[r2SCAN] orthorhombic ZnPtSc (Cmcm): ρ_calc = 9.89 g/cm3, decomposition energy ΔE_d (compound minus competing phases) = -71 meV per atom, crystal binding energy relative to isolated atoms = 4.74 eV per atom, total density of states (TDOS) at E_F = 0.45 per eV per atom
[r2SCAN] LiAsTeO6 (P-31c): net magnetization = 0.00 Bohr magnetons per atom
[r2SCAN] orthorhombic BiPd2Ba (Pmmn): ρ_calc = 8.56 g/cm3, decomposition energy ΔE_d (compound minus competing phases) = 5 meV per atom, total density of states (TDOS) at E_F = 0.48 per eV per atom
[r2SCAN+rVV10] Ti3C2S (P63/mmc): bulk modulus = 212 GPa
[r2SCAN+rVV10] Gd4Te7 (P2), temperature: 300 (remark: without scattering by spins): maximum directional lattice thermal conductivity at 300 K from the Boltzmann transport equation with r2SCAN = 1.88 W m-1 K-1, mean κ_lat at 300 K with no phonon–isotope scattering (r2SCAN phonon BTE) = 1.42 W m-1 K-1, lattice thermal conductivity along the a axis at 300 K from the Boltzmann transport equation with r2SCAN = 1.83 W m-1 K-1, lattice thermal conductivity along the b axis at 300 K (BTE, r2SCAN) = 1.11 W m-1 K-1, c-axis lattice thermal conductivity at 300 K from the Boltzmann transport equation with r2SCAN = 1.27 W m-1 K-1
[r2SCAN] (1 0 1) orthorhombic Er4LiGe4 surface (Pnma): surface energy σ = 1.25 J/m2
[PBEsol] Sc4Zn (C2/m), (201) surface: WF = 3.36 eV
[r2SCAN] Pb4InTe5 (I4/mmm): cell volume per atom = 34.1 Å3/atom
[r2SCAN] orthorhombic MgCaSrAs2 (Cmc21): ε_elec from r2SCAN = 7.73
[r2SCAN+rVV10] tetragonal Zn2TeSe (P-4m2): cell volume per atom = 25.2 Å3/atom
[r2SCAN] orthorhombic Cd2AsI (Pna21): net magnetization = 0.00 Bohr magnetons per atom
[HSE06, harmonic] trigonal Sn3Sr9O2 (P-3m1): lowest HSE06 optical phonon frequency at Γ (negative if imaginary) = 36 cm-1, ω_max(Γ) (HSE06, no LO-TO splitting) = 297 cm-1, minimum phonon frequency over cell-doubling q-points from HSE06 (negative values denote imaginary frequencies) = -19 cm-1, largest imaginary phonon frequency (HSE06, given as negative, 0 if none) = -19 cm-1, maximum phonon frequency (HSE06) = 311 cm-1
[B3LYP] tetragonal WBaO4: electronic contribution to the dielectric constant = 3.07, frequency of the lowest Γ-point optical mode = 67 cm-1, highest zone-centre vibrational frequency including the LO shift = 937 cm-1
[r2SCAN+rVV10] orthorhombic InAsO3 (Pnma): heat of formation = -1.58 eV per atom
[r2SCAN] Ca3MoO6 (P21/c): net magnetization = 0.00 Bohr magnetons per atom
[r2SCAN's bands fitted to HSE06's (with spin-orbit coupling)] orthorhombic GaZnAgSe3 (C2221), temperature: 600, bands: hse06, carriers: electrons, doping: 19: HSE06 band gap of the underlying bands, including spin–orbit coupling = 1.49 eV